Computed values

| Formula | Symmetry | System | Method | Remark | Result |
|---|---|---|---|---|---|
| the first transition state in the aqueous cleavage of the Sn-O bond of Sn(OH)3-OIn(OH)2(H2O) (a cluster model of an oxide of In, Ga, Zn or Sn, such as IGZO or ITO) by HF with H3O⁺ | - | 3 further explicit waters, etchant at 1 mol/L, its parts already together, a path on which the metal first binds the new group; at this point: Sn-F forms | ωB97M-V/SMD//B3LYP-D4 | - | Sn-O Wiberg bond order (bond to the leaving group) 0.45; IAO charge on the central Sn atom 1.97 e; IAO partial charge of the leaving oxygen atom -0.86 e; Sn-F Wiberg bond order (forming bond) 0.05 |
| bilayer of α-In2Se3 (fourfold side down) on α-In2Se3 (fourfold side up) in AcBbA BaAcB stacking | - | sites lettered from the bottom, anions in capitals | rev-vdW-DF2 | not checked against measurements | VBM relative to the vacuum level above -6.474 eV; CBM vs. vacuum (top surface) -6.009 eV |
| gas-phase reaction GeMe3(nPr) → GeMe3 + nPr | - | - | ωB97M-V//PBE0-D3(BJ) | - | BDE at 298 K 322.4 kJ mol⁻¹; Gibbs free energy change of the reaction at 298 K and 1 bar 266 kJ mol⁻¹; Gibbs free energy change of the reaction at 500 K and 1 bar 226 kJ mol⁻¹; Gibbs free energy change of the reaction at 700 K and 1 bar 186 kJ mol⁻¹ |
| P21/c ZrO2 | - | clamped to the polar phase's (101) plane at +1% biaxial strain, in its own lowest orientation | DFT (r2SCAN) | not checked against measurements | shortest cell edge in the pseudocubic setting 5.069 Å; bpc (apc ≤ bpc ≤ cpc) 5.123 Å; largest of the three pseudocubic cell lengths 5.337 Å |
| amorphous 1:3:6 indium-gallium-zinc oxide | - | Zn atom (neighbours O at 1.94, 2.05, 2.09, 2.16 and 2.20 Å; nearest metal Zn at 2.75 Å), defect-free, quenched sample 2 | LAK ΔSCF on r2SCAN geometries | not checked against measurements; a learned potential made the glass | Zn 2p core-level shift (CLS) from the mean Zn binding energy in the pristine film 0.02 eV |
| Si(001)-(2×1)-H surface, one P atom located just below the surface reaction site | - | reaction GeH4(g) + H* → GeH3* + H2(g) (exchange with a surface group; the molecule's Ge atom gives one of its own H atoms to the leaving group, and takes the surface's) at a surface Si atom, 2.36 nm² cell | r2SCAN+rVV10 | - | ZPE(adsorbed state before reaction) − ZPE(separated reactants) 0.03 eV |
| initially bare rutile TiO2(110), after adsorbing 2.6 HF per nm² | - | 1.15 nm² cell | r2SCAN+rVV10 | a rebuilt layer, which a real surface needn't reach; from a provisional projection; sensitive to the slab's thickness | average O-Ti back-bond ICOHP before surface modification (bonds that stay intact, surface O that receives 1 added H) -6.06 eV; mean ICOHP of the intact O–Ti back bonds after modification, for surface O bonded to 1 added H -3.57 eV |
| electron-attachment-induced cleavage of vapor-phase WOS into neutral WO and the atomic sulfur anion | - | - | B2GP-PLYP-D3(BJ)//ωB97X-D3(BJ) | not checked against measurements; a ground state's spin is unsure | thermochemical threshold Eth(0 K) 2.94 eV |
| Si(100)-(2×1):F with one F per dimer atom | - | etch step (*Si)2(*SiF)SiF + H2O(g) → (*Si)2SiF(OH) + *SiHF (H2O breaking the Si-Si dimer bond), 1.18 nm² cell | transition-state theory on rev-vdW-DF2//r2SCAN+rVV10 | r2SCAN+rVV10 missed its lab check on barriers | log10 of the forward rate per vacant site (s⁻¹) from the gas at a reactant partial pressure of 1 Torr and 25 °C -8.1; log10 of the forward rate per vacant site (s⁻¹) from the gas at a reactant partial pressure of 1 Torr and 250 °C -3.6; log10 of the forward rate per vacant site (s⁻¹) from the gas at a reactant partial pressure of 1 Torr and 600 °C -1.1; log₁₀[k(25 °C)/s⁻¹] for reaction from the adsorbed complex -5.1; log₁₀[k(250 °C)/s⁻¹] for reaction from the adsorbed complex 2.1; log₁₀[k(600 °C)/s⁻¹] for reaction from the adsorbed complex 5.9 |
| SiOC(CH3)(CHC(CH3)(O))(a) fragmentation to acac(a) + Si(a) on (10-15)-oriented ruthenium | - | acac: acetylacetonate | optB88-vdW//rev-vdW-DF2 | the same calculation in rev-vdW-DF2 missed its lab check | barrier height from the adsorbed reactant to the transition state 0.59 eV |
| Hf in place of one Co atom 1.9 Å below the ferromagnetic Co(0001) surface | - | - | RPBE on rescaled rev-vdW-DF2 geometries | the same calculation in rev-vdW-DF2 missed its lab check on pure metals | formation energy of substitutional Hf on the Co site, referenced to solid Hf and ferromagnetic solid Co -0.01 eV; segregation energy E_seg with respect to the same type of site at a depth of 4.0 Å (negative if this site is favoured) -0.07 eV |
| monoclinic (P21/c) HfO2 with Lu on 12.5% of the cation sites and Nb on 12.5% of the cation sites | - | stress-free, one quasi-random Hf24Lu4Nb4O64 cell | HSE06 on r2SCAN+rVV10 geometries | not checked against measurements | highest occupied electronic level measured from that of the polar Pca2_1 structure, with energies lined up at the anions 0.01 eV; ΔE_CBM vs polar Pca21 phase (anion alignment) -0.19 eV |
| interstitial H in amorphous In-Zn oxide (In:Zn = 1:2) | - | - | hybrid DFT (HSE06) | a learned potential made the glass; not checked against measurements; some of its traps are shallow in r2SCAN, and may ionise in a larger cell | inter-site SD of the energy change on going from the hydride to a hydroxyl beside two trapped electrons at net charge -1 0.50 eV |
| Mo(110) (clean surface) | - | inhibitor layer of aniline (bound by aniline → C6H6N* + ½ H2), 1.54 nm² cell, 0.7 molecules per nm² | r2SCAN+rVV10 | - | surface work function 4.17 eV |
| Fe(CO)4⁻ formation by gas-phase elimination of atomic I from FeI(CO)4⁻ | - | - | ωB97M-V//ωB97X-D3(BJ) | not checked against measurements; the double hybrid and the other functionals disagree | dissociation energy D_0 2.65 eV |
| the gas-phase reaction In(NEt2)3 + H2S → In(NEt2)2(SH) + HNEt2 | - | - | transition-state theory on ωB97M(2)//ωB97M-V | not checked against measurements; the reactants first form a complex; the barrier from the reactants' complex may be much higher | log10 of the pseudo-first-order rate coefficient (s⁻¹) at 200 °C under 100 Pa of the co-reactant 3.5; log10 of the pseudo-first-order rate coefficient (s⁻¹) at 300 °C under 100 Pa of the co-reactant 3.1; log10 of the pseudo-first-order rate coefficient (s⁻¹) at 400 °C under 100 Pa of the co-reactant 2.8 |
| amorphous 2:1:2 indium-gallium-zinc oxide | - | Ga atom (bonded to 4 O; 2.78 Å from the defect) at interstitial H (charge -1; as H on metal; nearest metals Zn at 1.6 Å, Zn at 1.7 Å, Ga at 2.8 Å, Zn at 3.3 Å and Ga at 3.3 Å) | HSE06 on r2SCAN geometries | such values missed their lab check; a learned potential made the glass; usually not the lowest form at this charge | ⁷¹Ga quadrupole coupling C_Q (eQV_zz/h) 11.9 MHz |
| titanium-doped ZrO2 in the polar Pca2_1 phase, Ti on 12.5% of cation sites | - | stress-free, one quasi-random Zr28Ti4O64 cell, uniform polarization reversal with the polar and spacer layers swapping roles | r2SCAN+rVV10 | - | mean anion displacement relative to the cations 0.527 Å; effective charge of an anion over its travel -1.97 e |
| dissociative (e,2e) reaction of gas-phase SnI3 leading to neutral SnI2 and the I⁺ ion | - | - | B2GP-PLYP-D3(BJ)//ωB97X-D3(BJ) | not checked against measurements | thermochemical threshold Eth(0 K) 11.30 eV |
| gaseous Mn(CO)4⁺ | - | quintet, cation of: tetracarbonylmanganese | B2GP-PLYP-D3(BJ)//ωB97X-D3(BJ) | a ground state's spin is unsure | spin-state splitting E_triplet − E_quintet (no ZPE) -0.06 eV |
| O-site N dopant in low-density a-InGaZnO4 (5.24 g/cc) | - | charge +1, as N bonded to an O, with O bonded to Ga at 2.01 Å, Zn at 2.02 Å, and N bonded to Zn at 1.96 Å, In at 2.08 Å, In at 2.27 Å, Zn at 2.44 Å | DFT (r2SCAN) | a learned potential made the glass | O-N bond length 1.527 Å; maximum harmonic wavenumber ν̃_max of the defect atoms, host held fixed 777 cm-1; net atomic charge of that O from Bader analysis -0.86 e; net atomic charge of that N from Bader analysis -0.91 e |
| Mg | I4/mmm | (101) top surface, current in that plane and perpendicular to [11-1], single crystal with fully diffuse surfaces | r2SCAN + a Boltzmann size-effect model | not checked against measurements; in this method it relaxed into a higher symmetry; the lattice has imaginary phonons at 295 K in one or more functionals | resistivity of a 5 nm wide square wire at 295 K 19.0 μΩ·cm; resistivity of a 10 nm wide square wire at 295 K 11.2 μΩ·cm; resistivity of a 20 nm wide square wire at 295 K 7.18 μΩ·cm |
| substitutional point defect Ti_N in an unsupported h-BN monolayer | - | - | r2SCAN+rVV10 | the same atoms are lower as another defect; depends on the cell's size; not checked against measurements | formation energy when neutral (from hcp Ti and N2 gas) 10.04 eV |
| gaseous Ru(CO)(PF3) | - | name: carbonyl(trifluorophosphine)ruthenium | r2SCAN-D4//ωB97X-D3(BJ) | not checked against measurements | anion vertical detachment energy 2.34 eV |
| K2Cu5Te5 | Cmcm | r2SCAN structure, axes a < b < c | hybrid DFT (HSE06) | without dispersion, so weakly bound layers or chains may lie too far apart | vF (Fermi-surface average) 6.79 ×10⁵ m/s |
| alpha-Ge | - | substitutional nickel (Ni_Ge), with the pure elements as reservoirs | rev-vdW-DF2 with HSE06 band edges | an unsure finite-size correction; not checked against measurements | ΔHf (EF = E_VBM + Eg/2) 0.66 eV; q minimizing the formation energy E_f(q) at EF = Eg/2 above the VBM -1 e |
| α-quartz SiO2 | P3221 | nitrogen–copper defect pair (N_O–Cu_i), charge -1, spin 1/2, about C1 symmetry, nucleus: Cu with 1 N at 1.90 Å, 1 Si at 2.31 Å and 1 O at 2.36 Å, part of the defect and with the most spin | DD-PBE0 on HSE06 geometries | this charge is never the stable one | spin density integrated over the atom's Voronoi cell 0.302 electrons |
| Al3Sc | Pm-3m | scandium vacancy (V_Sc) | r2SCAN + dilute-defect thermodynamics with r2SCAN vibrations | this method missed its lab check on diffusion in compounds | log10 of the equilibrium defect concentration per lattice site at 400 °C in the stoichiometric crystal -9.8; log10 of the equilibrium defect concentration per lattice site at 400 °C with 0.2 at.% excess Al -2.6; log10 of the equilibrium defect concentration per lattice site at 400 °C with 0.2 at.% excess Sc -16.7 |
| oxygen vacancy near the a-SiO2/a-InGaZnO4 interface (model 2) | - | 5.7 Å into the amorphous SiO2 from interface 2 | TASK | one site in one model; a metastable level in HSE06; the same calculation in HSE06 missed its lab check | ε(+2/+1) − E_VBM, a-InGaZnO4 1.65 eV; ε(+1/0) − E_VBM, a-InGaZnO4 2.19 eV |
| gas-phase fragmentation of Se(OH) into atomic selenium and OH | - | - | B2GP-PLYP-D3(BJ)//ωB97X-D3(BJ) | not checked against measurements | dissociation energy at 0 K 2.76 eV |
| HCl on β-Si3N4(0001) with surface coverages of 6.0 OH/nm² and 6.0 NH/nm² | - | coverage 0.67 per nm², intact | r2SCAN+rVV10 | the surface is metastable, as it has a lower form | E_def(surface) 0.16 eV; adsorbate contribution to the deformation energy 0.03 eV; ΔE_int of the deformed adsorbate and slab -0.55 eV; nonlocal correlation contribution to the adsorption energy (dispersion) -0.10 eV; change in zero-point energy upon adsorption 0.06 eV; ω_max of the adsorbate (harmonic) 2327 cm-1 |
| ligand redistribution Rh(CH2CHCH2)(CO)2(g) + AlH3(g) → RhH(CO)2(g) + AlH2(CH2CHCH2)(g) | - | - | transition-state theory with Eckart tunneling on CCSD(T)//ωB97X-D3(BJ) | not checked against measurements; in ωB97M-V at 300 °C it's limited by the products' separation, so only an upper bound; overstated, as the saddle lies below the reactants; its basis overbinds saddles with such heavy atoms, so the barrier is probably too low | log10 of the bimolecular rate constant in cm³/(molecule·s) at 100 °C (high-pressure limit) -21.8; log10 of the bimolecular rate constant in cm³/(molecule·s) at 200 °C (high-pressure limit) -18.6; log10 of the bimolecular rate constant in cm³/(molecule·s) at 300 °C (high-pressure limit) -16.4; log10 of the bimolecular rate constant in cm³/(molecule·s) at 400 °C (high-pressure limit) -14.9 |